Relaxed structures from a DFT study of gaseous Mg(iPr)2; name: diisopropylmagnesium

They can include metastable forms and fragments. An ion may have rearranged or come apart. Learned potentials proposed many of the starting structures.

The neutral form of Mg(iPr)2 (6 C, 14 H and 1 Mg atoms, singlet), relaxed in ωB97X-D3(BJ):
21
pbc="F F F"
Mg 0.209 0.125 -0.343
C -2.173 -0.065 -2.228
C -1.599 0.855 -1.138
C -2.65 1.111 -0.044
H -3.118 0.33 -2.652
H -2.408 -1.072 -1.837
H -1.477 -0.203 -3.074
H -1.377 1.831 -1.614
H -2.918 0.184 0.497
H -3.597 1.51 -0.46
H -2.304 1.836 0.714
C 1.707 -1.679 1.591
C 1.984 -0.624 0.507
C 2.883 0.493 1.062
H 2.642 -2.085 2.026
H 1.134 -2.541 1.206
H 1.13 -1.261 2.436
H 2.548 -1.127 -0.305
H 2.386 1.06 1.871
H 3.174 1.226 0.289
H 3.823 0.096 1.496

The cation of Mg(iPr)2 (6 C, 14 H and 1 Mg atoms, charge +1, doublet), relaxed in ωB97X-D3(BJ):
21
pbc="F F F"
Mg 0.266 0.173 -0.431
C -2.207 -0.289 -2.074
C -1.706 0.879 -1.268
C -2.48 1.312 -0.051
H -3.151 0.013 -2.57
H -2.453 -1.164 -1.451
H -1.52 -0.592 -2.88
H -1.267 1.702 -1.86
H -2.732 0.472 0.616
H -3.445 1.74 -0.391
H -1.979 2.105 0.526
C 1.683 -1.772 1.347
C 2.032 -0.559 0.49
C 2.722 0.569 1.251
H 2.608 -2.189 1.787
H 1.211 -2.585 0.772
H 1.023 -1.515 2.192
H 2.627 -0.859 -0.391
H 2.114 0.944 2.091
H 2.988 1.423 0.607
H 3.665 0.193 1.689

The anion of Mg(iPr)2 (6 C, 14 H and 1 Mg atoms, charge -1, doublet), relaxed in ωB97X-D3(BJ):
21
pbc="F F F"
Mg -0.167 0.485 1.207
C -1.825 0.094 -1.297
C -1.223 1.274 -0.521
C -2.275 2.365 -0.307
H -2.293 0.394 -2.263
H -2.624 -0.409 -0.716
H -1.072 -0.68 -1.531
H -0.415 1.704 -1.153
H -3.095 2.014 0.349
H -2.755 2.705 -1.254
H -1.85 3.259 0.183
C 2.053 -1.711 1.93
C 1.186 -1.165 0.793
C 2.059 -0.781 -0.409
H 2.707 -2.558 1.617
H 1.444 -2.066 2.781
H 2.725 -0.931 2.336
H 0.511 -1.984 0.46
H 2.743 0.056 -0.164
H 1.457 -0.45 -1.275
H 2.71 -1.613 -0.766
